Computed values

Compound  Symmetry  Functional  Remark  ω_max(Γ) [cm-1]
Au2SiSe3  Cc  r²SCAN  without LO-TO splitting  450
YCuMo2O8  P-1  HSE06  without LO-TO splitting  930
Cu3InC  Pm-3m  GGA-PBEsol  without LO-TO splitting  555
Ba6MgZnS8  R32  MACE-MPA-0 (machine-learned potential)  without LO-TO splitting  391